Formula, System, Theory, Remark, log10 of the rate constant for desorption in s⁻¹ at 200 °C, log10 of the rate constant for desorption in s⁻¹ at 300 °C, log10 of the rate constant for desorption in s⁻¹ at 400 °C
"Al(N(CH3)2)2(acac) adsorbate on the (Al,Ni)-terminated NiAl(110) slab", acac: acetylacetonate, detailed balance with unit sticking on rev-vdW-DF2, this method missed its lab check on binding energies, -0.6, 3.0, 5.5
SiO* on Al-terminated θ-CuAl2(001), -, detailed balance with unit sticking on rev-vdW-DF2, this method missed its lab check on binding energies, -10.8, -6.0, -2.7